First-principles data

Q: What does rev-vdW-DF2//r²SCAN+rVV10 give for a full inhibitor layer of N,N-dimethylaniline (bound by PhNMe2 → C8H10N* + ½ H2) on clean (0001) surface of ruthenium (1.57 nm² supercell, coverage of 1.9 molecules/nm²) (remark: r2SCAN+rVV10 missed its lab check on layers' densities and losses)?
A: The total reaction energy of the layer divided by its number of molecules is -2.27 eV and the reaction energy for refilling the vacancy left by the most weakly bound molecule is -1.77 eV.

Task: estimate the HSE06 result for a defect pair of substitutional Al on the Si site and the Cu interstitial (Al_Si–Cuᵢ) in alpha-quartz silicon(IV) oxide (charge -1, spin 1/2, about C2 symmetry, nucleus: O with 2 Si at 1.60 to 1.72 Å, 2.54 Å from the atom with the most spin, mean of 2 alike) (remark: this charge is never the stable one).
Answer: isotropic part of the ¹⁷O hyperfine tensor -120 MHz, oxygen-17 anisotropic hyperfine constant b, defined by A∥ = a + 2b -24.3 MHz, ¹⁷O quadrupole coupling constant -4.53 MHz, η_EFG 0.48, ∫(ρ↑ − ρ↓) dV over the atom's Voronoi cell 0.153 electrons and l = 0 projected spin population in the atom's PAW sphere 0.013 electrons

Task: estimate the r²SCAN-D4//ωB97X-D3(BJ) result for the gas-phase dissociation Rh(EtCp)(CO) → Rh(EtCp) + CO (remark: not checked against measurements; a ground state's spin is unsure).
Answer: bond dissociation energy (BDE) at 0 K 2.43 eV

Task: estimate the HSE06 result for Zn on Ga's site in free-standing monolayer GaS (remark: such values missed their lab check).
Answer: (+/0) charge transition level above the VBM 0.88 eV, (+/0) charge transition level below the CBM 2.36 eV, vacuum-referenced (+1/0) charge transition level -5.89 eV, (0/-) charge transition level above the VBM 1.27 eV, (0/-) charge transition level below the CBM 1.97 eV and vacuum-referenced (0/-1) charge transition level -5.50 eV

Q: What does r2SCAN give for an isolated 1.11 nm thick (111) slab of cubic iridium (Ir) (Fm-3m) (thickness: 5 atomic layers, top-side adsorbate: ordered F at 7.8 atoms/nm², temperature: 300 K, transport direction: [1-21]) (remark: not checked against measurements)?
A: The width-normalized ballistic conductance is 21.1 G₀/nm, the Sharvin conductance per unit cross section GSh/A is 1.47 ×10¹⁵ S/m², the Sharvin conductance per unit area relative to the bulk value is 0.740 and the conductivity ratio σ/σ_bulk assuming equal, constant relaxation times is 0.556.

Q: What does r²SCAN+rVV10//rev-vdW-DF2 give for the reaction Ti(N(CH3)2)Cl* → TiCl* + N(CH3)2* on Al-terminated γ-TiAl(110) (remark: the same calculation in rev-vdW-DF2 missed its lab check; the energy of spin polarization is rev-vdW-DF2's; the slab's lower magnetic state isn't used)?
A: The forward barrier Ea,fwd, referenced to the adsorbed reactant is 1.22 eV.

Task: estimate the r²SCAN+rVV10 result for the reaction OH* + CF3COOH → O2CCF3* + H2O (surface group's replacement) on hydroxylated MgO(111) with 13.1 bridging OH per nm² (A = 0.91 nm² per surface cell) (remark: the saddle covers only a later part of the step; the saddle may be that of another motion).
Answer: R(H-O) in the transition-state geometry, new bond 0.96 angstrom, R(Mg-O) in the transition-state geometry, new bond 3.77 angstrom, transition-state interatomic distance of the O–H bond broken in the reaction 2.48 angstrom, TS bond length r(Mg–O), shortest of 3 bonds broken in the reaction 3.31 angstrom, TS bond length r(Mg–O), longest of 3 bonds broken in the reaction 4.14 angstrom and lower limit of the transition-state imaginary frequency 94 cm⁻¹

Q: What does r2SCAN give for an O atom (bonded to 1 In, 1 Ga and 1 Zn; to 1 In, 1 Ga and 2 Zn without the defect; 2.69 Å from the defect) at an O vacancy (charge +2; the missing O was bonded to 1 In, 1 Ga and 1 Zn; nearest metals Zn at 2.3 Å, Zn at 2.8 Å, Ga at 3.0 Å, Ga at 3.0 Å and In at 3.2 Å) in amorphous InGaZnO4 (cooled at 3 K/ps) (remark: such values missed their lab check; a learned potential made the glass)?
A: The C_Q(¹⁷O) is 4.59 MHz and the quadrupolar asymmetry is 0.55.